{"compound": "gas-phase abstraction Sc(acac)3 + CH3 → Sc(CH3C(O)CHC(CH2)O)(acac)2 + CH4", "system": "acac: acetylacetonate", "method": "transition-state theory with Eckart tunneling on ωB97M-V//ωB97X-D3(BJ)", "remark": "not checked against measurements", "log10 rate constant (cm3 molecule-1 s-1, 100 °C, high-P limit)": -17.9, "log10 rate constant (cm3 molecule-1 s-1, 200 °C, high-P limit)": -17.1, "log10 rate constant (cm3 molecule-1 s-1, 300 °C, high-P limit)": -16.4, "log10 rate constant (cm3 molecule-1 s-1, 400 °C, high-P limit)": -15.9}
{"compound": "gas-phase insertion pathway from SiH2Cl2 + GeH2 to GeH3SiHCl2", "method": "transition-state theory with Eckart tunneling on PW6B95-D3(BJ)//ωB97X-D3(BJ)", "remark": "the same calculation in ωB97M-V missed its lab check on rates; a lower saddle may exist; overstated, as the saddle lies below the reactants; may be far slower at low pressure", "log10 rate constant (cm3 molecule-1 s-1, 100 °C, high-P limit)": -11.1, "log10 rate constant (cm3 molecule-1 s-1, 200 °C, high-P limit)": -11.6, "log10 rate constant (cm3 molecule-1 s-1, 300 °C, high-P limit)": -11.9, "log10 rate constant (cm3 molecule-1 s-1, 400 °C, high-P limit)": -12.1}
{"compound": "the gas-phase ligand exchange IrCl3 + SiH2Cl2 → IrHCl2 + SiHCl3", "method": "transition-state theory with Eckart tunneling on ωB97M-V//ωB97X-D3(BJ)", "remark": "not checked against measurements; overstated, as the saddle lies below the reactants; strong spin-orbit coupling is left out", "log10 rate constant (cm3 molecule-1 s-1, 100 °C, high-P limit)": -9.6, "log10 rate constant (cm3 molecule-1 s-1, 200 °C, high-P limit)": -9.6, "log10 rate constant (cm3 molecule-1 s-1, 300 °C, high-P limit)": -10.2, "log10 rate constant (cm3 molecule-1 s-1, 400 °C, high-P limit)": -10.9}
{"compound": "gas-phase ligand exchange Ru(EtCp)(dmpd) + AlCl3 → Ru(dmpd)Cl + Al(EtCp)Cl2", "system": "dmpd: 2,4-dimethylpentadienyl", "method": "transition-state theory with Eckart tunneling on PBE0-D3(BJ)//ωB97X-D3(BJ)", "remark": "not checked against measurements; in ωB97M-V at 300 °C it's limited by the products' separation, so only an upper bound; a lower saddle may exist; the pair may be trapped as a complex", "log10 rate constant (cm3 molecule-1 s-1, 100 °C, high-P limit)": -33.7, "log10 rate constant (cm3 molecule-1 s-1, 200 °C, high-P limit)": -28.2, "log10 rate constant (cm3 molecule-1 s-1, 300 °C, high-P limit)": -24.7, "log10 rate constant (cm3 molecule-1 s-1, 400 °C, high-P limit)": -22.2}
{"compound": "homogeneous gas reaction in which W(CH3)6 and Zn(C2H5)2 swap ligands to yield W(C2H5)(CH3)5 and Zn(C2H5)(CH3)", "method": "transition-state theory with Eckart tunneling on r²SCAN-D4//ωB97X-D3(BJ)", "remark": "not checked against measurements; overstated, as the saddle lies below the reactants", "log10 rate constant (cm3 molecule-1 s-1, 100 °C, high-P limit)": -19.2, "log10 rate constant (cm3 molecule-1 s-1, 200 °C, high-P limit)": -18.8, "log10 rate constant (cm3 molecule-1 s-1, 300 °C, high-P limit)": -18.5, "log10 rate constant (cm3 molecule-1 s-1, 400 °C, high-P limit)": -18.3}
{"compound": "the gas-phase ligand exchange Ir(cod)Cp + AlH3 → IrH(cod) + AlH2Cp", "system": "cod: 1,5-cyclooctadiene", "method": "transition-state theory with Eckart tunneling on r²SCAN-D4//ωB97X-D3(BJ)", "remark": "not checked against measurements; in ωB97M-V at 300 °C it's limited by the products' separation, so only an upper bound; one step's saddle wasn't found in DFT", "log10 rate constant (cm3 molecule-1 s-1, 100 °C, high-P limit)": -25.0, "log10 rate constant (cm3 molecule-1 s-1, 200 °C, high-P limit)": -21.1, "log10 rate constant (cm3 molecule-1 s-1, 300 °C, high-P limit)": -18.6, "log10 rate constant (cm3 molecule-1 s-1, 400 °C, high-P limit)": -16.8}
{"compound": "homogeneous gas-phase protolytic reaction between VOCl3 and N2H4 producing VO(NH2NH)Cl2 and HCl", "method": "transition-state theory with Eckart tunneling on PW6B95-D3(BJ)//ωB97X-D3(BJ)", "remark": "the same calculation in ωB97M-V missed its lab check on rates; overstated, as the saddle lies below the reactants", "log10 rate constant (cm3 molecule-1 s-1, 100 °C, high-P limit)": -14.0, "log10 rate constant (cm3 molecule-1 s-1, 200 °C, high-P limit)": -14.3, "log10 rate constant (cm3 molecule-1 s-1, 300 °C, high-P limit)": -14.4, "log10 rate constant (cm3 molecule-1 s-1, 400 °C, high-P limit)": -14.5}
{"compound": "gas-phase protolysis InCp + CH3C(O)OH → In(CH3C(O)O) + CpH", "method": "transition-state theory with Eckart tunneling on r²SCAN-D4//ωB97X-D3(BJ)", "remark": "the same calculation in ωB97M-V missed its lab check on rates", "log10 rate constant (cm3 molecule-1 s-1, 100 °C, high-P limit)": -18.0, "log10 rate constant (cm3 molecule-1 s-1, 200 °C, high-P limit)": -17.2, "log10 rate constant (cm3 molecule-1 s-1, 300 °C, high-P limit)": -16.7, "log10 rate constant (cm3 molecule-1 s-1, 400 °C, high-P limit)": -16.3}
{"compound": "homogeneous gas reaction in which Mo(CH3)2F4 and Al(CH3)3 swap ligands to yield Mo(CH3)3F3 and Al(CH3)2F", "method": "transition-state theory with Eckart tunneling on PBE0-D3(BJ)//ωB97X-D3(BJ)", "remark": "not checked against measurements; a lower saddle may exist; overstated, as the saddle lies below the reactants; the pair may be trapped as a complex", "log10 rate constant (cm3 molecule-1 s-1, 100 °C, high-P limit)": -13.1, "log10 rate constant (cm3 molecule-1 s-1, 200 °C, high-P limit)": -13.7, "log10 rate constant (cm3 molecule-1 s-1, 300 °C, high-P limit)": -14.1, "log10 rate constant (cm3 molecule-1 s-1, 400 °C, high-P limit)": -14.3}
{"compound": "gas-phase ligand exchange MoCp2Cl2 + Al(CH3)3 → Mo(CH3)Cp2Cl + Al(CH3)2Cl", "method": "transition-state theory with Eckart tunneling on ωB97M-V//ωB97X-D3(BJ)", "remark": "not checked against measurements; spin-contaminated; a far lower saddle may exist; another path may be far faster", "log10 rate constant (cm3 molecule-1 s-1, 100 °C, high-P limit)": -19.4, "log10 rate constant (cm3 molecule-1 s-1, 200 °C, high-P limit)": -18.6, "log10 rate constant (cm3 molecule-1 s-1, 300 °C, high-P limit)": -18.0, "log10 rate constant (cm3 molecule-1 s-1, 400 °C, high-P limit)": -17.6}
{"compound": "gas-phase silylation Rh(Me-amd)(CO)2 + Si2H6 → Rh(SiH3)(CO)2 + SiH3N(C(CH3)(NCH3))(CH3)", "system": "Me-amd: N,N'-dimethylacetamidinate", "method": "transition-state theory with Eckart tunneling on r²SCAN-D4//ωB97X-D3(BJ)", "remark": "not checked against measurements; another path may be far faster", "log10 rate constant (cm3 molecule-1 s-1, 100 °C, high-P limit)": -20.8, "log10 rate constant (cm3 molecule-1 s-1, 200 °C, high-P limit)": -19.6, "log10 rate constant (cm3 molecule-1 s-1, 300 °C, high-P limit)": -18.7, "log10 rate constant (cm3 molecule-1 s-1, 400 °C, high-P limit)": -18.1}
{"compound": "Ti(N(CH3)2)3(SiHCl2) + HN(CH3)2 product channel of the gas-phase Ti(N(CH3)2)4 + SiH2Cl2 reaction", "method": "transition-state theory with Eckart tunneling on r²SCAN-D4//ωB97X-D3(BJ)", "remark": "not checked against measurements; part of the path wasn't followed, so the barrier may be higher", "log10 rate constant (cm3 molecule-1 s-1, 100 °C, high-P limit)": -27.3, "log10 rate constant (cm3 molecule-1 s-1, 200 °C, high-P limit)": -24.8, "log10 rate constant (cm3 molecule-1 s-1, 300 °C, high-P limit)": -23.2, "log10 rate constant (cm3 molecule-1 s-1, 400 °C, high-P limit)": -22.0}
{"compound": "the gas-phase abstraction Ga(C2H5)3 + Br → Ga(CH3CH)(C2H5)2 + HBr", "method": "transition-state theory with Eckart tunneling on PBE0-D3(BJ)//ωB97X-D3(BJ)", "remark": "a lower saddle may exist; the pair may be trapped as a complex", "log10 rate constant (cm3 molecule-1 s-1, 100 °C, high-P limit)": -12.1, "log10 rate constant (cm3 molecule-1 s-1, 200 °C, high-P limit)": -11.8, "log10 rate constant (cm3 molecule-1 s-1, 300 °C, high-P limit)": -11.6, "log10 rate constant (cm3 molecule-1 s-1, 400 °C, high-P limit)": -11.4}
{"compound": "gas-phase ligand exchange Ti(CH3)2Cp2 + AlCl3 → Ti(CH3)2CpCl + AlCpCl2", "method": "transition-state theory with Eckart tunneling on ωB97M-V//ωB97X-D3(BJ)", "remark": "not checked against measurements; a lower saddle may exist", "log10 rate constant (cm3 molecule-1 s-1, 100 °C, high-P limit)": -18.5, "log10 rate constant (cm3 molecule-1 s-1, 200 °C, high-P limit)": -17.7, "log10 rate constant (cm3 molecule-1 s-1, 300 °C, high-P limit)": -17.2, "log10 rate constant (cm3 molecule-1 s-1, 400 °C, high-P limit)": -16.9}
{"compound": "gas-phase H2O activation by Pt(CH3)2(CO)2 through oxidative addition to yield PtH(CH3)2(OH)(CO)2", "method": "transition-state theory with Eckart tunneling on PBE0-D3(BJ)//ωB97X-D3(BJ)", "remark": "the same calculation in ωB97M-V missed its lab check on rates; may be far slower at low pressure", "log10 rate constant (cm3 molecule-1 s-1, 100 °C, high-P limit)": -52.6, "log10 rate constant (cm3 molecule-1 s-1, 200 °C, high-P limit)": -44.5, "log10 rate constant (cm3 molecule-1 s-1, 300 °C, high-P limit)": -39.0, "log10 rate constant (cm3 molecule-1 s-1, 400 °C, high-P limit)": -35.2}
{"compound": "reaction WOCl4 + CH3CH(CH3)OH → WO(CH3CH(CH3)O)Cl3 + HCl in the gas phase", "method": "transition-state theory with Eckart tunneling on PBE0-D3(BJ)//ωB97X-D3(BJ)", "remark": "the same calculation in ωB97M-V missed its lab check on rates; overstated, as the saddle lies below the reactants", "log10 rate constant (cm3 molecule-1 s-1, 100 °C, high-P limit)": -13.5, "log10 rate constant (cm3 molecule-1 s-1, 200 °C, high-P limit)": -13.9, "log10 rate constant (cm3 molecule-1 s-1, 300 °C, high-P limit)": -14.1, "log10 rate constant (cm3 molecule-1 s-1, 400 °C, high-P limit)": -14.2}
{"compound": "homogeneous gas reaction in which Ti(CH3)Cl3 and SiH2Cl2 swap ligands to yield TiH(CH3)Cl2 and SiHCl3", "method": "transition-state theory with Eckart tunneling on PW6B95-D3(BJ)//ωB97X-D3(BJ)", "remark": "not checked against measurements", "log10 rate constant (cm3 molecule-1 s-1, 100 °C, high-P limit)": -30.2, "log10 rate constant (cm3 molecule-1 s-1, 200 °C, high-P limit)": -27.0, "log10 rate constant (cm3 molecule-1 s-1, 300 °C, high-P limit)": -24.9, "log10 rate constant (cm3 molecule-1 s-1, 400 °C, high-P limit)": -23.4}
{"compound": "gas-phase protolysis TiCp(OH)2Cl + H2O → TiCp(OH)3 + HCl", "method": "transition-state theory with Eckart tunneling on r²SCAN-D4//ωB97X-D3(BJ)", "remark": "the same calculation in ωB97M-V missed its lab check on rates", "log10 rate constant (cm3 molecule-1 s-1, 100 °C, high-P limit)": -17.5, "log10 rate constant (cm3 molecule-1 s-1, 200 °C, high-P limit)": -16.9, "log10 rate constant (cm3 molecule-1 s-1, 300 °C, high-P limit)": -16.5, "log10 rate constant (cm3 molecule-1 s-1, 400 °C, high-P limit)": -16.2}
{"compound": "gas-phase protolysis Ti(N(CH3)2)2Cl2 + CH3OH → Ti(N(CH3)2)2(CH3O)Cl + HCl", "method": "transition-state theory with Eckart tunneling on PW6B95-D3(BJ)//ωB97X-D3(BJ)", "remark": "the same calculation in ωB97M-V missed its lab check on rates", "log10 rate constant (cm3 molecule-1 s-1, 100 °C, high-P limit)": -17.6, "log10 rate constant (cm3 molecule-1 s-1, 200 °C, high-P limit)": -17.0, "log10 rate constant (cm3 molecule-1 s-1, 300 °C, high-P limit)": -16.6, "log10 rate constant (cm3 molecule-1 s-1, 400 °C, high-P limit)": -16.3}
{"compound": "homogeneous gas reaction in which BCl2CH3 and Al(CH3)3 swap ligands to yield BCl(CH3)2 and Al(CH3)2Cl", "method": "transition-state theory with Eckart tunneling on ωB97M-V//ωB97X-D3(BJ)", "remark": "not checked against measurements; overstated, as the saddle lies below the reactants", "log10 rate constant (cm3 molecule-1 s-1, 100 °C, high-P limit)": -14.7, "log10 rate constant (cm3 molecule-1 s-1, 200 °C, high-P limit)": -14.7, "log10 rate constant (cm3 molecule-1 s-1, 300 °C, high-P limit)": -14.6, "log10 rate constant (cm3 molecule-1 s-1, 400 °C, high-P limit)": -14.6}
{"compound": "protonolysis reaction In(CH3)3 + CH3C(O)OH → In(CH3C(O)O)(CH3)2 + CH4 in the gas phase", "method": "transition-state theory with Eckart tunneling on PBE0-D3(BJ)//ωB97X-D3(BJ)", "remark": "the same calculation in ωB97M-V missed its lab check on rates; overstated, as the saddle lies below the reactants", "log10 rate constant (cm3 molecule-1 s-1, 100 °C, high-P limit)": -10.9, "log10 rate constant (cm3 molecule-1 s-1, 200 °C, high-P limit)": -11.8, "log10 rate constant (cm3 molecule-1 s-1, 300 °C, high-P limit)": -12.3, "log10 rate constant (cm3 molecule-1 s-1, 400 °C, high-P limit)": -12.7}
{"compound": "Cu + SiCl3I product channel of the gas-phase CuI + SiCl3 reaction", "method": "transition-state theory with Eckart tunneling on CCSD(T)//ωB97X-D3(BJ)", "remark": "not checked against measurements; overstated, as the saddle lies below the reactants; its basis overbinds saddles with such heavy atoms, so the barrier is probably too low", "log10 rate constant (cm3 molecule-1 s-1, 100 °C, high-P limit)": -10.2, "log10 rate constant (cm3 molecule-1 s-1, 200 °C, high-P limit)": -11.0, "log10 rate constant (cm3 molecule-1 s-1, 300 °C, high-P limit)": -11.6, "log10 rate constant (cm3 molecule-1 s-1, 400 °C, high-P limit)": -11.9}
{"compound": "gas-phase ligand exchange Rh(EtCp)(cod) + AlH3 → RhH(cod) + AlH2(EtCp)", "system": "cod: 1,5-cyclooctadiene", "method": "transition-state theory with Eckart tunneling on ωB97M-V//ωB97X-D3(BJ)", "remark": "not checked against measurements; in ωB97M-V at 300 °C it's limited by the products' separation, so only an upper bound; one step's saddle wasn't found in DFT", "log10 rate constant (cm3 molecule-1 s-1, 100 °C, high-P limit)": -24.1, "log10 rate constant (cm3 molecule-1 s-1, 200 °C, high-P limit)": -20.3, "log10 rate constant (cm3 molecule-1 s-1, 300 °C, high-P limit)": -17.8, "log10 rate constant (cm3 molecule-1 s-1, 400 °C, high-P limit)": -16.1}
{"compound": "the gas-phase abstraction ScBr3 + CH3 → ScBr2 + CH3Br", "method": "transition-state theory with Eckart tunneling on PW6B95-D3(BJ)//ωB97X-D3(BJ)", "remark": "not checked against measurements; in ωB97M-V at 300 °C it's limited by the products' separation, so only an upper bound", "log10 rate constant (cm3 molecule-1 s-1, 100 °C, high-P limit)": -27.3, "log10 rate constant (cm3 molecule-1 s-1, 200 °C, high-P limit)": -23.5, "log10 rate constant (cm3 molecule-1 s-1, 300 °C, high-P limit)": -21.0, "log10 rate constant (cm3 molecule-1 s-1, 400 °C, high-P limit)": -19.3}